DFT results

HCOOH + I → HCOO + HI reaction with all species adsorbed on Mo(321) / optB88-vdW//rev-vdW-DF2 (remark: the same calculation in rev-vdW-DF2 missed its lab check) / activation energy relative to the separately adsorbed reactants 1.14 eV
CH₃C(O)CHCHC(CC)CC + O → CH₂C(O)CHCHC(CC)CC + OH reaction with all species adsorbed on Ru(101̄1) / r2SCAN+rVV10//rev-vdW-DF2 (remark: the same calculation in rev-vdW-DF2 missed its lab check; the barrier may be too low, as DFT didn't follow the whole path; the barrier may be far too high, as the path may not begin at the reactant's lowest pose) / activation energy relative to the separately adsorbed reactants 1.37 eV